Formula; Space group; Theory; Remark; Alloy formation enthalpy from the I4/mcm parent compounds RhSn2 and RhPb2 [meV per atom]
orthorhombic RhSnPb; Ima2; rev-vdW-DF2; doubtful: it includes the strain energy of another functional's geometry; 11.16
orthorhombic Rh2SnPb3; Fmm2; OFR2; doubtful: it includes the strain energy of another functional's geometry; 13.32